Calculations on the (11-23) face of Ba2Zr7O16 [#148] with r2SCAN+rVV10 yield an ionization potential of 6.32 eV. With HSE06, we obtain for Cd3In2S6 [R3] a theoretical direct band gap of 2.28 eV.